Calculations on Li2ZrTeO6 (No. 146) with DFT-r2SCAN yield a formation energy per atom of -2.4 eV atom⁻¹. Calculations on GaLuO3 (gallium lutetium oxide) (No. 155) with DFT-PBEsol (remark: doubtful: it includes the strain energy of another functional's geometry) yield a formation energy per atom of -2.7 eV atom⁻¹. With DFT-PBE, we obtain for Y3ScAu4 (Im-3m) a formation energy per atom of -0.8 eV atom⁻¹. With optB88-vdW, we obtain for SnNbS2Se2 (No. 156) a formation energy per atom of -0.6 eV atom⁻¹.